First-principles data

r²SCAN molecular dynamics run on reconstructed OH-terminated amorphous Al2O3, recoil ejection of Al from the surface, T = 0 K, cell area A = 1.11 nm², outward recoil ⊥ surface, Al bound to 4 substrate O atoms, height −3.04 Å relative to the topmost atom (remark: not checked against measurements; a learned potential made the glass) finished: outward kinetic energy of the emitted aluminum atom far from the surface, estimated for a recoil of 21.45 eV = 1.29 eV, outward kinetic energy of the emitted aluminum atom far from the surface, estimated for a recoil of 23.9 eV = 3.79 eV